DFT results

With HSE06 on r2SCAN geometries, we obtain for sp²-bonded amorphous BN with a single Sr interstitial (charge +2, mean over cells) (remark: not checked against measurements; the glass is a bond-switching model; the glass settles at the lowest site, which raises the barrier) a diffusion barrier for 10 Å of travel starting at the global-minimum site of 2.86 eV.
Calculations on a parallel bilayer of GaSe-type AlS on HfS2 midway between AbC AbbA and AbC BccB stacking (sites lettered from the bottom, anions in capitals, strained to a common lattice) with HSE06-D3(BJ) on r2SCAN+rVV10 geometries (remark: not checked against measurements; sensitive to the layer spacing, which this method didn't relax) yield an energy relative to AbC AbbA stacking of 24.92 meV per unit cell.